DFT results

With SOGGA, we obtain for HfNbMo2N4 in P3m1 a density of states within about 0.4 eV of the Fermi level of 0.491 states/eV per atom.
With r²SCAN, we obtain for VPdAg in C2/c a density of states within about 0.4 eV of the Fermi level of 0.781 states/eV per atom.
Calculations on a Fe-on-Bi substitution (Fe_Bi) in BiSr3O6 in R-3, No. 148 (site fraction 1/4) with vdW-DF-C09 yield a density of states within about 0.4 eV of the Fermi level of 0.937 states/eV per atom, a spin polarisation near the Fermi level of 6.29 %, a net spin moment of the cell of 2.114 μB and a largest spin moment on one atom of 2.324 μB.
Calculations on RhLaPF in P4/nmm, No. 129 with GGA-PBEsol yield a density of states within about 0.4 eV of the Fermi level of 0.459 states/eV per atom.
With HSE, we obtain for Ag substituting for Al (site 1 of 3) in TiAl2 in Cmmm (1 in 24) a density of states within about 0.4 eV of the Fermi level of 0.359 states/eV per atom.
With HSE, we obtain for a Pt-on-Pd substitution (Pt_Pd) in Sn3Ag5Au3Pd in P3m1, No. 156 (site fraction 1/4) a density of states within about 0.4 eV of the Fermi level of 0.287 states/eV per atom.
Calculations on Au substituting for Ru (site 2 of 3) in Ru5NiAl6 in P4/mmm (1 in 20) with r²SCAN yield a density of states within about 0.4 eV of the Fermi level of 0.557 states/eV per atom.
Calculations on Zn5Pd6Mg in Cmmm, No. 65 with HSEsol yield a density of states within about 0.4 eV of the Fermi level of 0.195 states/eV per atom.
Calculations on CoNb in P6_3/mmc, No. 194 with GGA-PBEsol yield a density of states within about 0.4 eV of the Fermi level of 1.204 states/eV per atom.
With LDA, we obtain for a neutral Ge antisite on the Te site (Ge_Te) (site 2 of 2) in Sc8Ge3BiTe4 in R-3m, No. 166 (32 atoms/cell) a density of states within about 0.4 eV of the Fermi level of 0.282 states/eV per atom.
Calculations on a Fe-on-Ni substitution (Fe_Ni) (8-fold site) in Ni5Si3 in P6_3/mcm, No. 193 (site fraction 1/20) with r²SCAN+rVV10 yield a density of states within about 0.4 eV of the Fermi level of 0.367 states/eV per atom.
With optB88-vdW, we obtain for an In-on-Si substitution (In_Si) in Ni2La2GeSi in P4mm, No. 99 (site fraction 1/4) a density of states within about 0.4 eV of the Fermi level of 0.814 states/eV per atom.